Calculated properties

compound & space group & case & method & remark & atomic volume [A^3/atom] \\
\hline
Ni2 O6 Sb1 Sc1 & R3, rhombohedral & (112̄0) plane strained biaxially by -0.5% & SevenNet-l3i5 (machine-learned potential) & not the ground state & 11.1 \\